First-principles data

Formula, Case, Method, Remark, Result
bare TiN(100) slab, "reaction Ru(tmm)(CO)3 → Ru(tmm)(CO)2* + CO* (Ru(tmm)(CO)3 = tricarbonyl(trimethylenemethane)ruthenium) at a full inhibitor layer of CF3COOH (bound by CF3COOH → C2O2F3* + ½ H2; 5.6 per nm²), less one molecule per cell,, 1.78 nm² supercell, gas pressure 10 Pa", transition-state theory on rev-vdW-DF2//r2SCAN+rVV10, "not checked against measurements; from a constrained structure, not a true saddle; with estimated vibrations", log10 of the reverse rate constant in s⁻¹ (250 °C) 10.9
beta-Si3N4, "Ge_Si, Ge shifted off its lattice site (interstitial-like, adjacent vacancy), net defect charge -2, no phonon scattering by carriers, direction-averaged", PBEsol (partly with r2SCAN force constants) + T-matrix and Boltzmann transport, the same calculation in r2SCAN missed its lab check on dopants that give free carriers; the defect's scattering is probably a little low; may not be converged in the phonon mesh; this method makes the pure crystal's conductivity far too high, lattice thermal conductivity at 300 K (1e17 defects/cm³) 162 W/(m K); lattice thermal conductivity at 300 K (1e18 defects/cm³) 158 W/(m K); lattice thermal conductivity at 300 K (1e19 defects/cm³) 129 W/(m K); lattice thermal conductivity at 300 K (1e20 defects/cm³) 65.3 W/(m K)